Calculations on MnZnTe2 (P-4m2, no. 115) with r2SCAN+rVV10 and PBEsol+U yield a largest thickness-shear coupling k² of 0.1 %, a largest effective e31 of a substrate-clamped film of 0.08 C/m2 and a maximum energy harvesting figure of merit of 0.06 GPa.
Calculations on Bi4Te5S (Cm, no. 8) with r2SCAN+rVV10 and r2SCAN yield a largest thickness-shear coupling k² of 1.4 %, a largest effective e31 of a substrate-clamped film of 0.58 C/m2 and a maximum energy harvesting figure of merit of 0.3 GPa.
Calculations on Cd4MgS5 (R3m, no. 160) with r2SCAN+rVV10 and r2SCAN yield a largest thickness-shear coupling k² of 5.9 %, a largest effective e31 of a substrate-clamped film of 0.39 C/m2 and a maximum energy harvesting figure of merit of 2.0 GPa.
Calculations on TaCu2RbSe4 (Ama2, no. 40) with r2SCAN+rVV10 and r2SCAN yield a largest thickness-shear coupling k² of 3.3 %, a largest effective e31 of a substrate-clamped film of 0.23 C/m2 and a maximum energy harvesting figure of merit of 0.69 GPa.
Calculations on SnMg2SiN4 (I-42m, no. 121) with r2SCAN meta-GGA yield a largest thickness-shear coupling k² of 4.8 %, a largest effective e31 of a substrate-clamped film of 0.71 C/m2 and a maximum energy harvesting figure of merit of 6.0 GPa.
Calculations on BeHgTe2 (I-42d, no. 122) with r2SCAN+rVV10 and r2SCAN yield a largest thickness-shear coupling k² of 0.5 %, a largest effective e31 of a substrate-clamped film of 0.15 C/m2 and a maximum energy harvesting figure of merit of 0.2 GPa.
Calculations on YAl2N3 (Cmc21) with r2SCAN meta-GGA yield a largest thickness-shear coupling k² of 9.2 %, a largest effective e31 of a substrate-clamped film of 1.56 C/m2 and a maximum energy harvesting figure of merit of 15.7 GPa.
With r2SCAN meta-GGA, we obtain for V3LaO9 (C222_1, no. 20) a largest thickness-shear coupling k² of 0.4 %, a largest effective e31 of a substrate-clamped film of 0.09 C/m2 and a maximum energy harvesting figure of merit of 0.09 GPa.
With r2SCAN meta-GGA, we obtain for NbAl3Ca3Si2O14 (P321, no. 150) a largest thickness-shear coupling k² of 2.8 %, a largest effective e31 of a substrate-clamped film of 0.73 C/m2 and a maximum energy harvesting figure of merit of 4.3 GPa.
Calculations on Sr2InGaO5 (Cmc21) with r2SCAN meta-GGA yield a largest thickness-shear coupling k² of 4.3 %, a largest effective e31 of a substrate-clamped film of 0.69 C/m2 and a maximum energy harvesting figure of merit of 3.9 GPa.
Calculations on NiGeS (Pca2_1, no. 29) with r2SCAN meta-GGA yield a largest thickness-shear coupling k² of 0.2 %, a largest effective e31 of a substrate-clamped film of 0.41 C/m2 and a maximum energy harvesting figure of merit of 0.52 GPa.
With r2SCAN meta-GGA, we obtain for MgAg2SiS4 (I-42m, no. 121) a largest thickness-shear coupling k² of 5.6 %, a largest effective e31 of a substrate-clamped film of 0.37 C/m2 and a maximum energy harvesting figure of merit of 1.9 GPa.